Relaxed structures from a DFT study of interstitial Pd in B4C (Cm)

They can include metastable forms and reference structures, such as a clean host or a free molecule. Learned potentials proposed many of the starting structures, and made any amorphous part.

A periodic cell (B252C63Pd, charge +2), relaxed in r2SCAN with forces of up to 0.16 eV/Å left:
316
Lattice="1.4589 0 13.2618 -10.6971 -8.391 -4.4211 10.6971 -8.391 4.4211" pbc="T T T"
B -8.304 -9.296 -3.079
B -8.297 -7.496 -3.079
B -5.37 -9.766 -2.145
B -5.372 -7.015 -2.146
B -4.496 -11.19 -1.627
B -8.862 -8.393 -1.634
B -4.498 -5.593 -1.628
B -6.293 -11.189 -1.522
B -6.294 -5.595 -1.515
C -5.236 -8.392 -1.323
B -2.188 -11.159 -0.873
B -6.579 -8.378 -0.856
B -2.216 -5.594 -0.845
C -3.524 -11.166 -0.353
C -7.916 -8.387 -0.342
C -3.552 -5.595 -0.336
C -2.558 -13.964 -0.051
B -4.372 -8.389 -0.001
C -2.64 -8.39 -0.019
C -2.64 -2.795 -0.022
B 0.899 -15.346 0.519
B 0.893 -12.623 0.521
B -3.419 -12.51 0.505
B -3.493 -9.819 0.525
B -7.883 -9.738 0.517
B 0.883 -9.749 0.523
B -7.872 -7.03 0.525
B -3.502 -6.954 0.527
B 0.869 -7.03 0.518
B -3.5 -4.236 0.523
B 0.869 -4.153 0.516
B 0.884 -1.436 0.521
B -1.914 -14.874 1.336
B -1.931 -13.08 1.331
B 2.397 -12.083 1.341
B -6.361 -10.273 1.347
B 2.391 -10.284 1.341
B -1.986 -9.29 1.347
B -1.994 -7.49 1.344
B -6.363 -6.496 1.346
B 2.376 -6.492 1.337
B 2.376 -4.69 1.335
B -1.993 -3.696 1.342
B -1.985 -1.896 1.347
B -0.528 -15.876 1.428
B -0.535 -12.089 1.432
B -0.561 -10.278 1.432
B -4.938 -9.297 1.432
B -4.944 -7.483 1.434
B -0.576 -6.502 1.427
B -0.576 -4.683 1.425
B -0.56 -0.904 1.428
B 0.97 -15.359 2.27
B 0.967 -12.609 2.27
B 5.323 -12.564 2.274
B -3.355 -12.545 2.283
B -3.424 -9.81 2.275
B 0.953 -9.766 2.271
B 5.329 -9.815 2.269
B -7.809 -9.744 2.274
B -7.801 -7.014 2.272
B -3.429 -6.968 2.274
B 0.935 -7.015 2.265
B 5.326 -6.966 2.274
B -3.425 -4.223 2.273
B 0.934 -4.163 2.261
B 5.326 -4.222 2.275
B 0.951 -1.418 2.267
B -2.468 -13.975 2.795
B 1.831 -11.188 2.786
B -2.554 -8.389 2.792
B 6.202 -8.39 2.788
B 1.791 -5.585 2.758
B -2.55 -2.8 2.793
B 0.037 -11.189 2.906
B -4.349 -8.391 2.906
B 4.398 -8.399 2.88
B 0.009 -5.59 2.897
C 1.105 -13.984 3.088
C -3.288 -11.183 3.108
C 5.456 -11.185 3.098
C -7.674 -8.384 3.1
C 1.069 -8.39 3.096
C -3.303 -5.594 3.095
C 5.475 -5.594 3.12
C 1.066 -2.79 3.088
B 8.518 -8.429 3.53
B 4.105 -5.594 3.528
B -0.223 -13.985 3.592
B -4.632 -11.164 3.593
B 4.11 -11.208 3.561
B -9.016 -8.376 3.584
B -0.28 -8.389 3.562
B -4.645 -5.597 3.576
B -0.278 -2.793 3.563
C 2.738 -5.582 4.033
C -1.561 -13.982 4.097
C -5.982 -11.19 4.078
C 2.773 -11.202 4.078
C -1.61 -8.391 4.084
C 7.184 -8.413 4.056
C -5.982 -5.594 4.084
C -1.608 -2.797 4.085
B 1.957 -13.988 4.419
C 3.687 -13.987 4.399
B -2.419 -11.185 4.428
C -0.688 -11.188 4.4
B 6.323 -11.19 4.419
B -6.802 -8.391 4.42
C -5.071 -8.391 4.395
B 1.922 -8.408 4.417
C 3.657 -8.412 4.364
B -2.443 -5.593 4.419
C -0.71 -5.592 4.396
B 6.452 -5.582 4.362
B 1.92 -2.772 4.408
C 3.666 -2.793 4.383
B 2.825 -12.557 4.946
B 2.801 -9.86 4.939
B -5.929 -9.824 4.947
B 7.207 -9.757 4.945
B 7.32 -7.052 4.894
B -5.932 -6.956 4.945
B -1.578 -7.031 4.944
B 2.701 -6.922 4.92
B -1.569 -4.156 4.945
B 2.773 -4.198 4.911
B -1.544 -12.621 4.951
B -1.553 -9.749 4.95
B 4.514 -7.762 5.574
B -0.041 -15.88 5.769
B 4.333 -13.089 5.767
B -0.041 -12.09 5.771
B -0.05 -10.298 5.767
B 4.308 -9.372 5.808
B -4.419 -9.294 5.765
B 1.373 -9.322 5.846
B -4.427 -7.494 5.761
B -3.018 -6.502 5.849
B -0.089 -6.492 5.763
B 6.027 -6.502 5.795
B -3.015 -4.683 5.849
B -0.07 -4.691 5.771
B 5.913 -4.664 5.84
B 1.343 -3.683 5.847
B 4.3 -3.647 5.753
B 1.37 -1.865 5.847
B -0.049 -0.889 5.765
B 1.38 -14.895 5.852
B 1.381 -13.08 5.854
B -2.993 -12.098 5.855
B 5.756 -12.104 5.855
B -2.997 -10.281 5.858
B 5.773 -10.304 5.865
B -7.374 -9.302 5.852
B -7.371 -7.485 5.851
B 1.313 -7.499 5.851
Pd 4.179 -5.901 6.168
B -1.479 -12.612 6.698
B 2.896 -12.572 6.693
B 2.873 -9.851 6.706
B -5.856 -9.814 6.695
B -1.481 -9.766 6.699
B 7.277 -9.77 6.698
B -5.856 -6.97 6.693
B -1.51 -7.019 6.695
B 7.377 -7.035 6.702
B -1.505 -4.168 6.694
B 2.811 -4.139 6.71
B 2.598 -6.968 6.872
B 3.773 -13.988 7.213
B -0.607 -11.189 7.216
B -4.981 -8.392 7.211
B 3.753 -8.408 7.237
B -0.656 -5.594 7.213
B 3.755 -2.773 7.223
B 1.975 -13.988 7.321
B -2.402 -11.191 7.328
B 6.352 -11.195 7.331
B -6.775 -8.393 7.323
B 10.736 -8.388 7.324
B -2.434 -5.593 7.319
B 6.459 -5.59 7.348
B 1.937 -2.752 7.331
B 1.945 -8.444 7.363
C -1.348 -13.984 7.523
C -5.725 -11.186 7.526
C 3.013 -11.207 7.529
C -1.359 -8.392 7.524
C 7.416 -8.394 7.526
C -5.72 -5.593 7.514
C -1.359 -2.795 7.521
C 2.901 -5.515 7.679
B 1.674 -11.22 8.02
B -2.703 -8.392 8.001
B 6.074 -8.404 8.022
B 1.543 -5.578 8.036
C 0.334 -11.187 8.508
C -4.039 -8.392 8.506
C 4.719 -8.383 8.495
C 0.231 -5.599 8.54
B -0.478 -13.986 8.842
C 1.256 -13.986 8.808
B -4.855 -11.188 8.844
C -3.124 -11.189 8.819
B 3.893 -11.191 8.844
C 5.625 -11.187 8.817
B -9.215 -8.389 8.836
C -7.488 -8.393 8.814
C 1.232 -8.409 8.84
B 8.283 -8.393 8.85
C 10.009 -8.389 8.819
B -4.86 -5.594 8.841
C -3.132 -5.593 8.818
C 5.646 -5.596 8.828
B -0.497 -2.789 8.847
C 1.234 -2.787 8.82
B -0.5 -8.399 8.852
B 3.873 -5.58 8.918
B 0.397 -15.42 9.363
B -3.981 -12.625 9.366
B 0.395 -12.552 9.362
B 4.766 -12.625 9.367
B -3.985 -9.752 9.369
B 0.38 -9.835 9.377
B 4.767 -9.754 9.366
B 9.145 -9.829 9.371
B -3.987 -7.03 9.368
B 0.36 -6.965 9.385
B 4.77 -7.026 9.374
B 9.153 -6.954 9.371
B -3.988 -4.157 9.366
B 0.361 -4.226 9.379
B 4.767 -4.149 9.379
B 0.384 -1.355 9.368
B 1.912 -14.884 10.173
B 1.913 -13.083 10.171
B -2.471 -12.093 10.188
B 6.272 -12.083 10.182
B -2.478 -10.294 10.189
B 6.277 -10.282 10.184
B 1.895 -9.292 10.194
B 1.887 -7.487 10.196
B -2.48 -6.494 10.189
B 6.281 -6.494 10.194
B -2.48 -4.691 10.188
B 6.28 -4.691 10.192
B 1.89 -3.697 10.191
B 1.896 -1.896 10.184
B -1.041 -14.892 10.277
B -1.042 -13.077 10.276
B 3.327 -12.094 10.274
B -5.427 -10.282 10.277
B 3.322 -10.277 10.275
B -1.061 -9.309 10.285
B 7.702 -9.297 10.277
B -1.069 -7.494 10.29
B 7.705 -7.48 10.276
B -5.427 -6.503 10.275
B 3.318 -6.503 10.3
B 3.321 -4.673 10.311
B -1.067 -3.692 10.286
B -1.059 -1.877 10.28
B 0.484 -15.404 11.107
B 0.486 -12.56 11.105
B 4.843 -12.608 11.115
B 0.462 -9.815 11.122
B 4.84 -9.762 11.114
B 9.216 -9.811 11.118
B 0.451 -6.972 11.124
B 4.843 -7.017 11.123
B 9.219 -6.965 11.118
B 0.454 -4.215 11.12
B 4.846 -4.166 11.129
B 0.466 -1.371 11.114
B 1.367 -13.982 11.618
B 5.716 -11.184 11.631
B 1.333 -8.391 11.639
B 10.092 -8.388 11.635
B 5.718 -5.592 11.643
B 1.334 -2.794 11.633
B -0.412 -13.976 11.729
B 3.923 -11.184 11.745
B 8.296 -8.387 11.747
B -0.464 -8.397 11.756
B 3.922 -5.591 11.762
B -0.462 -2.791 11.751
C 0.617 -11.193 11.937
C 4.97 -8.389 11.942
C 0.585 -5.592 11.939
B 3.638 -13.984 12.414
B 7.995 -11.188 12.418
B 3.626 -8.395 12.419
B 8.008 -5.593 12.423
B 3.626 -2.788 12.418
C 2.3 -13.983 12.92
C 6.659 -11.187 12.924
C 2.286 -8.39 12.922
C 11.038 -8.39 12.924
C 6.668 -5.593 12.926
C 2.285 -2.795 12.917
C 3.205 -11.184 13.236
C 7.572 -8.388 13.236
C 3.192 -5.593 13.238
B 1.477 -11.187 13.26
B 5.841 -8.389 13.259
B 1.456 -5.592 13.256
B 6.712 -9.827 13.783
B 6.715 -6.952 13.785
B 8.22 -9.284 14.603
B 8.225 -7.485 14.607
B 5.268 -13.076 14.695
B 5.27 -9.299 14.688
B 5.265 -7.476 14.691
B 5.267 -3.711 14.695
C 11.324 -8.383 16.352

A periodic cell (B96C24Pd), relaxed in r2SCAN with forces of up to 0.17 eV/Å left:
121
Lattice="-4.8622 0 8.8409 -8.7521 -5.594 -0.0004 8.7521 -5.594 0.0004" pbc="T T T"
B 0.021 -11.148 0.002
B -4.358 -8.392 0.009
B 0.02 -5.636 0.002
B 0.887 -9.727 0.532
B 0.887 -7.056 0.531
B -3.501 -6.952 0.533
B 5.16 -6.937 0.521
B -3.591 -4.25 0.519
B 0.973 -4.229 0.467
B 5.253 -4.237 0.534
B 0.975 -1.366 0.465
Pd -0.388 -2.796 1.308
B -0.558 -10.217 1.441
B -1.999 -9.281 1.357
B -4.938 -7.481 1.439
B -1.999 -7.504 1.354
B 3.751 -7.493 1.44
B -0.559 -6.562 1.443
B -6.344 -6.476 1.36
B 2.373 -6.512 1.356
B -0.65 -4.853 1.444
B -6.379 -4.68 1.354
B 2.409 -4.715 1.358
B -2.153 -3.827 1.355
B -5.001 -3.693 1.442
B 3.814 -3.705 1.442
B -2.154 -1.77 1.355
B -0.65 -0.739 1.447
B 0.956 -9.746 2.285
B -7.744 -6.99 2.314
B -3.434 -6.967 2.282
B 0.956 -7.035 2.284
B 5.236 -6.963 2.302
B -3.515 -4.223 2.3
B 1.008 -4.197 2.315
B 5.318 -4.219 2.281
B -2.562 -8.39 2.802
B -6.921 -5.569 2.808
B 1.831 -5.618 2.809
B -2.651 -2.795 2.825
B -4.353 -8.391 2.917
B -8.712 -5.567 2.917
B 0.041 -5.62 2.919
B -4.422 -2.797 2.922
C 1.071 -8.39 3.12
C -3.325 -5.603 3.115
C 5.425 -5.584 3.117
C 1.123 -2.798 3.188
B -0.318 -2.798 3.423
B -0.275 -8.392 3.587
B -4.655 -5.599 3.615
B 4.094 -5.586 3.615
C -1.614 -8.391 4.088
C -5.995 -5.587 4.107
C 2.756 -5.601 4.109
C -1.634 -2.797 4.069
C -5.067 -8.391 4.419
B 1.922 -8.392 4.446
C -9.452 -5.59 4.395
B -2.435 -5.588 4.423
C -0.7 -5.597 4.396
C -5.12 -2.797 4.407
B -2.435 -0.009 4.423
B -6.781 -8.393 4.474
B -1.565 -9.755 4.945
B -1.564 -7.027 4.944
B -1.564 -4.144 4.938
B -1.56 -1.45 4.937
B -5.932 -6.95 4.972
B 2.795 -6.956 4.968
B -5.956 -4.234 4.966
B 2.819 -4.239 4.973
B -4.424 -9.296 5.783
B -4.423 -7.491 5.782
B -8.802 -6.499 5.758
B -0.058 -6.491 5.766
B -8.81 -4.699 5.765
B -0.05 -4.691 5.757
B -4.446 -3.698 5.764
B -4.446 -1.9 5.763
B -3.003 -10.285 5.856
B -7.376 -7.481 5.874
B 1.355 -7.48 5.87
B -3.003 -6.495 5.859
B -3.007 -4.676 5.854
B -7.398 -3.704 5.871
B 1.375 -3.704 5.878
B -3.007 -0.915 5.857
B -1.489 -9.767 6.686
B -5.866 -6.968 6.713
B -1.488 -7.014 6.684
B 2.871 -6.966 6.715
B -5.881 -4.222 6.713
B -1.482 -4.166 6.686
B 2.886 -4.22 6.713
B -1.481 -1.426 6.685
B -4.99 -8.39 7.224
B -9.368 -5.599 7.2
B -0.616 -5.586 7.2
B -5.001 -2.797 7.192
B -6.781 -8.391 7.344
B -11.151 -5.583 7.32
B -2.399 -5.605 7.32
B -6.822 -2.798 7.341
C -1.384 -8.389 7.497
C -5.74 -5.599 7.543
C 3.013 -5.589 7.544
C -1.284 -2.796 7.508
B -2.636 -2.797 7.911
B -2.722 -8.389 7.966
B -7.083 -5.578 8.036
B 1.671 -5.61 8.037
C -3.964 -2.796 8.394
C -4.04 -8.391 8.506
C -8.442 -5.599 8.497
C 0.311 -5.587 8.496
C -7.499 -8.391 8.832
B -0.552 -8.392 8.837
C -3.108 -5.636 8.811
C -11.859 -5.55 8.81
C -7.617 -2.797 8.814

A periodic cell (B96C24Pd), relaxed in r2SCAN with forces of up to 0.19 eV/Å left:
121
Lattice="-4.8622 0 8.8409 -8.7521 -5.594 -0.0004 8.7521 -5.594 0.0004" pbc="T T T"
B 0.878 -9.75 0.519
B -3.506 -6.967 0.513
B 0.879 -7.033 0.524
B 5.266 -6.945 0.481
B -3.501 -4.236 0.492
B 0.884 -4.156 0.523
B 5.26 -4.238 0.513
B 0.892 -1.42 0.542
B -1.989 -9.3 1.338
B -1.99 -7.502 1.332
B 3.803 -7.447 1.331
B 2.381 -6.491 1.333
B -6.365 -4.687 1.331
B 2.392 -4.702 1.337
B -1.979 -3.698 1.306
B -1.979 -1.882 1.298
B -0.565 -10.283 1.421
B -4.945 -7.494 1.423
B -6.352 -6.484 1.351
B -0.564 -6.501 1.429
B -0.557 -4.685 1.42
B -4.947 -3.696 1.381
B 3.811 -3.715 1.422
B -0.557 -0.898 1.422
B -3.429 -7.002 2.247
B 5.324 -6.954 2.214
B -3.407 -4.241 2.207
B 0.945 -9.762 2.265
B -7.786 -7.003 2.276
B 0.949 -7.017 2.273
B 0.963 -4.175 2.264
B 5.322 -4.225 2.264
B -2.476 -2.755 2.699
B -2.559 -8.402 2.779
B -6.915 -5.576 2.797
B 1.83 -5.594 2.791
B -4.516 -2.678 2.76
B -4.352 -8.396 2.891
B -8.721 -5.589 2.901
B 0.033 -5.595 2.896
C 1.02 -8.391 3.086
C -3.299 -5.659 3.052
C 5.439 -5.605 3.079
C 1.148 -2.799 3.071
B -0.18 -2.765 3.543
B -0.315 -8.406 3.559
B 4.099 -5.584 3.574
B -4.615 -5.471 3.629
C -1.635 -8.405 4.088
C -5.982 -5.567 4.098
C 2.764 -5.556 4.091
C -1.501 -2.744 4.055
C -5.306 -2.606 4.189
B -6.779 -8.376 4.415
C -5.054 -8.379 4.395
B 1.878 -8.394 4.415
C -9.447 -5.585 4.394
B -2.413 -5.638 4.413
C -0.689 -5.597 4.389
Pd -3.557 -3.583 4.416
B -2.446 -0.013 4.409
B -1.574 -9.766 4.94
B -5.913 -6.937 4.944
B 2.795 -6.921 4.941
B 2.829 -4.211 4.943
B -1.528 -1.412 4.936
B -1.546 -7.055 4.95
B -5.968 -4.223 4.989
B -1.464 -4.169 4.954
B -3.011 -10.292 5.847
B -4.42 -9.292 5.765
B -7.366 -7.476 5.845
B -4.41 -7.497 5.771
B -8.792 -6.487 5.769
B -0.04 -6.506 5.769
B -8.82 -4.691 5.767
B -0.016 -4.707 5.78
B -4.45 -1.931 5.792
B 1.358 -7.477 5.865
B -2.966 -6.545 5.871
B -7.417 -3.694 5.861
B 1.392 -3.698 5.851
B -3.011 -0.92 5.854
B -2.997 -4.799 6.068
B -4.437 -3.888 6.154
B -1.5 -9.783 6.683
B -5.856 -6.972 6.695
B -1.451 -7.048 6.694
B 2.885 -6.962 6.691
B -5.945 -4.235 6.743
B -1.443 -4.206 6.716
B 2.903 -4.216 6.688
B -1.487 -1.437 6.685
B -4.98 -8.392 7.211
B -9.375 -5.603 7.205
B -0.569 -5.617 7.215
B -6.777 -8.397 7.317
B -11.164 -5.604 7.319
B -6.817 -2.778 7.322
B -5.022 -2.781 7.276
B -2.341 -5.654 7.38
C -1.351 -8.416 7.497
C 3.047 -5.585 7.512
C -1.367 -2.817 7.515
C -5.759 -5.629 7.556
B -2.692 -8.399 7.985
B -7.098 -5.62 8.013
B 1.707 -5.596 7.976
B -2.716 -2.799 7.993
C -4.028 -8.388 8.499
C -8.439 -5.601 8.494
C 0.374 -5.589 8.486
C -4.042 -2.771 8.54
C -7.502 -8.398 8.803
B -0.475 -8.394 8.797
B -13.597 -5.592 8.833
C -11.874 -5.592 8.814
B -4.851 -5.597 8.839
C -3.113 -5.605 8.825
C -7.517 -2.783 8.784
B -0.49 -2.806 8.834

A periodic cell (B96C24Pd, charge +1, net moment 1 μB), relaxed in r2SCAN with forces of up to 0.16 eV/Å left:
121
Lattice="-4.8622 0 8.8409 -8.7521 -5.594 -0.0004 8.7521 -5.594 0.0004" pbc="T T T"
Pd -1.102 -3.425 0.07
B 0.838 -9.769 0.519
B 0.868 -7.071 0.524
B -3.516 -6.953 0.526
B 5.206 -6.93 0.515
B -3.533 -4.238 0.543
B 0.949 -4.206 0.541
B 5.237 -4.22 0.524
B 0.889 -1.41 0.515
B -2.01 -9.295 1.344
B -2.009 -7.503 1.345
B -6.379 -6.493 1.348
B 2.364 -6.518 1.348
B -6.405 -4.7 1.342
B -0.597 -10.287 1.43
B -4.962 -7.485 1.428
B 3.764 -7.491 1.445
B -0.566 -6.557 1.436
B 2.406 -4.72 1.358
B -5 -3.704 1.438
B 3.803 -3.706 1.433
B -2.036 -1.88 1.41
B -0.594 -0.903 1.447
B -0.532 -4.806 1.567
B -2.044 -3.888 1.72
B 0.917 -9.78 2.263
B -3.45 -6.979 2.274
B 0.945 -7.049 2.271
B 5.283 -6.964 2.269
B -3.531 -4.242 2.321
B 0.98 -4.204 2.297
B 5.313 -4.221 2.268
B 0.928 -1.436 2.265
B -2.572 -8.396 2.791
B -6.959 -5.604 2.784
B 1.837 -5.618 2.794
B -4.368 -8.401 2.901
B -8.748 -5.601 2.903
B -4.411 -2.785 2.9
B -2.62 -2.783 2.855
B 0.049 -5.64 2.952
C 1.052 -8.411 3.081
C -3.342 -5.632 3.128
C 5.447 -5.591 3.091
C 1.047 -2.816 3.092
B -0.29 -8.41 3.566
B -4.683 -5.629 3.586
B 4.108 -5.589 3.557
B -0.293 -2.791 3.591
C -1.625 -8.394 4.079
C -6.023 -5.603 4.072
C 2.774 -5.59 4.066
C -1.631 -2.788 4.111
C -5.096 -8.397 4.386
B 1.932 -8.397 4.378
C -9.469 -5.593 4.39
B -2.448 -5.602 4.422
C -0.713 -5.605 4.401
B 6.311 -5.596 4.411
C -5.112 -2.79 4.364
B 1.921 -2.806 4.414
B -1.581 -9.753 4.939
B -5.96 -6.965 4.936
B -1.579 -7.039 4.942
B 2.814 -6.946 4.898
B -5.958 -4.24 4.909
B -1.575 -4.161 4.948
B 2.8 -4.239 4.935
B -1.567 -1.427 4.953
B -8.825 -4.693 5.748
B -4.444 -3.707 5.73
B -4.439 -1.88 5.713
B -3.023 -10.287 5.843
B -4.446 -9.302 5.758
B -7.401 -7.493 5.845
B -4.445 -7.502 5.755
B 1.353 -7.441 5.752
B -8.813 -6.491 5.763
B -0.076 -6.493 5.751
B -3.017 -4.69 5.845
B -0.065 -4.702 5.758
B -7.402 -3.709 5.799
B 1.354 -3.715 5.845
B -3.013 -0.904 5.841
B -3.021 -6.505 5.851
B 2.869 -6.946 6.632
B -5.876 -4.24 6.638
B -1.512 -9.77 6.684
B -5.884 -6.994 6.675
B -1.505 -7.023 6.689
B -1.497 -4.18 6.688
B 2.865 -4.228 6.684
B -1.495 -1.418 6.691
B -4.922 -2.753 7.115
B -5.016 -8.404 7.202
B -9.381 -5.587 7.208
B -0.626 -5.599 7.21
B -6.985 -2.692 7.176
B -6.807 -8.401 7.316
B -11.178 -5.599 7.319
B -2.42 -5.604 7.317
C -1.436 -8.398 7.501
C -5.755 -5.627 7.492
C 2.984 -5.607 7.503
C -1.319 -2.801 7.497
B -2.774 -8.416 7.967
B -7.105 -5.594 7.986
B 1.644 -5.579 7.997
B -2.649 -2.814 7.964
C -4.089 -8.415 8.505
C -8.441 -5.586 8.508
C 0.307 -5.564 8.51
C -3.973 -2.76 8.478
C -7.783 -2.627 8.577
B -9.24 -8.387 8.838
C -7.515 -8.388 8.814
B -0.586 -8.404 8.83
B -4.865 -5.655 8.837
C -11.901 -5.591 8.81
C -3.141 -5.617 8.808
B 3.854 -5.606 8.831

A periodic cell (B96C24Pd, charge +1, net moment 1 μB), relaxed in r2SCAN with forces of up to 0.22 eV/Å left:
121
Lattice="-4.8622 0 8.8409 -8.7521 -5.594 -0.0004 8.7521 -5.594 0.0004" pbc="T T T"
B 8.739 -5.597 0.006
B 0.861 -9.75 0.529
B 0.868 -7.013 0.535
B 5.228 -6.961 0.517
B -3.504 -6.94 0.479
B -3.515 -4.233 0.516
B 0.855 -4.153 0.521
B 5.229 -4.232 0.49
B 0.857 -1.441 0.526
B -2.007 -9.293 1.314
B -2.003 -7.468 1.294
B -4.964 -7.436 1.332
B -6.391 -6.488 1.332
B 2.376 -6.485 1.346
B -6.38 -4.697 1.338
B 2.364 -4.687 1.33
B -2.01 -3.703 1.339
B -2.009 -1.903 1.335
B -0.582 -10.278 1.428
B 3.787 -7.487 1.426
B -0.579 -6.491 1.422
B -0.587 -4.686 1.424
B -4.962 -3.708 1.425
B 3.784 -3.7 1.384
B -0.585 -0.906 1.435
B -3.446 -6.938 2.213
B 5.312 -4.236 2.214
B 0.941 -9.767 2.268
B 0.94 -7.006 2.272
B 5.305 -6.991 2.253
B -3.451 -4.221 2.265
B 0.924 -4.169 2.266
B 0.932 -1.423 2.273
B -2.493 -8.336 2.702
B -4.546 -8.267 2.761
B -6.94 -5.592 2.791
B 1.806 -5.582 2.79
B -2.579 -2.804 2.782
B -8.734 -5.598 2.898
B 0.008 -5.591 2.901
B -4.371 -2.8 2.896
C 1.118 -8.389 3.077
C -3.331 -5.599 3.082
C 5.432 -5.628 3.069
C 1.005 -2.797 3.084
B -0.212 -8.389 3.545
B -4.671 -5.572 3.576
B 4.085 -5.571 3.583
B -0.333 -2.816 3.551
C -1.538 -8.345 4.056
C -6.007 -5.557 4.091
C 2.742 -5.58 4.091
C -1.651 -2.815 4.085
C -5.329 -8.199 4.166
B 1.947 -8.38 4.419
C -9.455 -5.61 4.389
B -2.463 -5.602 4.411
C -0.715 -5.588 4.391
C -5.08 -2.787 4.394
B 1.862 -2.803 4.409
B -2.421 -0.057 4.414
Pd -3.538 -9.084 4.471
B -1.545 -7.002 4.938
B -5.968 -6.921 4.938
B 2.809 -6.946 4.948
B -5.942 -4.213 4.944
B -1.589 -4.17 4.94
B -1.557 -1.473 4.947
B -1.473 -9.787 4.962
B 2.781 -4.236 4.975
B -4.462 -7.488 5.818
B -8.813 -6.512 5.77
B -0.057 -6.489 5.77
B -8.77 -4.714 5.778
B -0.081 -4.695 5.764
B -4.437 -3.696 5.764
B -4.434 -1.903 5.765
B -7.411 -7.482 5.868
B 1.364 -7.478 5.852
B -3.025 -6.497 5.864
B -3.025 -4.69 5.851
B -7.375 -3.698 5.855
B 1.324 -3.696 5.859
B -2.99 -0.958 5.861
B -2.95 -10.398 5.993
B -4.477 -9.461 6.152
B -5.893 -6.958 6.693
B -1.502 -7.025 6.688
B 2.877 -6.973 6.696
B -10.197 -4.198 6.72
B -5.866 -4.214 6.69
B -1.511 -4.182 6.684
B 2.791 -4.238 6.747
B -1.481 -1.451 6.694
B -9.341 -5.613 7.216
B -0.636 -5.598 7.206
B -4.997 -2.796 7.212
B -6.839 -8.37 7.325
B -5.048 -8.37 7.281
B -2.426 -5.596 7.324
B -6.794 -2.8 7.323
B -11.13 -5.634 7.376
C -1.379 -8.405 7.514
C -5.731 -5.585 7.513
C -1.374 -2.813 7.502
C 2.983 -5.628 7.553
B -2.718 -8.378 8.015
B -7.07 -5.582 7.98
B 1.641 -5.623 8.009
B -2.716 -2.811 7.989
C -4.055 -8.373 8.534
C -8.404 -5.584 8.488
C 0.3 -5.597 8.496
C -4.052 -2.793 8.501
C -7.539 -8.378 8.788
B -0.504 -8.395 8.836
C -11.89 -5.602 8.825
B -4.868 -5.588 8.833
C -3.144 -5.588 8.814
C -7.521 -2.798 8.807
B -0.498 -2.797 8.8

A periodic cell (B96C24Pd, charge -2), relaxed in r2SCAN with forces of up to 0.19 eV/Å left:
121
Lattice="-4.8622 0 8.8409 -8.7521 -5.594 -0.0004 8.7521 -5.594 0.0004" pbc="T T T"
B -8.743 -5.6 0.017
C -7.015 -5.601 0.003
B 0.967 -7.045 0.432
B 0.88 -9.761 0.538
B -3.478 -6.942 0.528
B 5.266 -6.932 0.489
B -3.504 -4.209 0.507
B 5.281 -4.219 0.499
B 0.947 -4.139 0.497
B 0.872 -1.45 0.556
B 2.473 -6.488 1.244
B -0.498 -4.631 1.237
B -1.971 -9.29 1.342
B -1.949 -7.495 1.343
B 2.455 -4.678 1.287
B -1.968 -3.648 1.252
B -1.986 -1.876 1.331
B -0.562 -10.281 1.436
B -4.939 -7.5 1.423
B 3.845 -7.463 1.378
B -6.384 -6.525 1.388
B -0.452 -6.527 1.35
B -6.383 -4.705 1.363
B -4.963 -3.676 1.404
B 3.849 -3.701 1.396
B -0.571 -0.908 1.444
B 1.117 -7.112 2.135
B 5.326 -6.946 2.248
B -3.481 -4.184 2.243
B 1.037 -4.189 2.25
B 0.924 -9.767 2.302
B -3.446 -6.996 2.259
B 5.343 -4.211 2.255
B 0.891 -1.483 2.337
B 1.982 -5.609 2.701
B -2.523 -8.397 2.8
B -6.97 -5.613 2.81
B -2.55 -2.748 2.794
B -4.341 -8.399 2.885
B 0.354 -5.801 2.873
B -8.751 -5.597 2.913
B -4.359 -2.774 2.878
C -3.507 -5.624 3.039
C 1.039 -8.402 3.069
C 5.476 -5.581 3.083
Pd -1.42 -4.99 3.094
C 0.988 -2.872 3.166
B -4.781 -5.586 3.599
B 4.156 -5.576 3.598
B -0.279 -7.93 3.696
B -0.324 -3.254 3.904
C -1.647 -8.442 4.114
C -6.08 -5.575 4.143
C 2.818 -5.585 4.083
C -1.682 -2.661 4.13
C -0.256 -6.421 4.16
B -2.44 -11.165 4.438
C -5.072 -8.377 4.39
B 1.912 -8.37 4.395
C -9.454 -5.568 4.409
C -5.084 -2.782 4.389
B 1.941 -2.799 4.418
B -2.717 -5.633 4.51
B -1.57 -9.75 4.932
B -1.678 -7.064 4.919
B 2.818 -6.952 4.936
B 2.81 -4.22 4.947
B -5.945 -6.953 4.96
B -5.972 -4.2 4.958
B -1.621 -3.983 5.02
B -1.562 -1.366 4.954
B 0.003 -6.39 5.724
B -4.43 -9.28 5.763
B -4.432 -7.489 5.788
B -8.802 -6.468 5.772
B -8.812 -4.669 5.764
B -0.087 -4.49 5.782
B -4.453 -3.672 5.781
B -4.426 -1.885 5.768
B -3.006 -10.261 5.865
B -7.369 -7.461 5.867
B 1.378 -7.459 5.884
B -3.027 -6.492 5.915
B -3.04 -4.63 5.877
B -7.4 -3.668 5.862
B 1.384 -3.649 5.9
B -3.004 -0.877 5.878
B -1.462 -6.988 6.643
B -1.485 -9.739 6.69
B -10.236 -6.974 6.704
B -5.858 -6.962 6.694
B 2.896 -6.952 6.691
B -5.876 -4.197 6.695
B 2.895 -4.209 6.7
B -1.514 -4.104 6.728
B -0.59 -5.521 7.142
B -4.98 -8.391 7.212
B -9.359 -5.565 7.214
B -4.995 -2.781 7.217
B -6.757 -8.37 7.34
B -11.158 -5.571 7.348
B -2.382 -5.555 7.304
B -6.778 -2.778 7.323
C -1.319 -8.349 7.495
C -5.711 -5.588 7.495
C 3.042 -5.586 7.525
C -1.347 -2.727 7.555
B -2.666 -8.397 7.93
B -7.046 -5.57 7.997
B 1.687 -5.582 7.958
B -2.687 -2.77 7.991
C -3.994 -8.431 8.46
C -8.392 -5.575 8.498
C 0.349 -5.571 8.459
C -4.027 -2.775 8.484
B -9.208 -8.371 8.835
C -7.48 -8.377 8.816
B -0.475 -8.37 8.812
B -4.795 -5.605 8.78
C -3.053 -5.585 8.765
C -7.507 -2.76 8.79
